First-principles data

We ran MACE-MPA-0 (machine-learned potential) on the Ti<sub>5</sub>PtZn<sub>2</sub>(100) surface (I4/mmm) (d<sub>slab</sub> = 5.7 Å) and found that its surface energy is 1.61 J/m².
When the TaCoNiAl(110) surface (F-43m) (d<sub>slab</sub> = 4.2 Å) is calculated with hybrid DFT (HSE06) (remark: doubtful: it includes the strain energy of another functional's geometry), the surface energy is 2.15 J/m².
When the La<sub>2</sub>CoAg(110) surface (P2<sub>1</sub>/m) (d<sub>slab</sub> = 10.3 Å) is calculated with DFT (PBEsol), the surface energy is 0.89 J/m².
When the Pb<sub>4</sub>SnSe<sub>2</sub>Te<sub>3</sub>(100) surface (I4mm) (d<sub>slab</sub> = 8.9 Å) is calculated with DFT (r2SCAN), the surface energy is 0.23 J/m².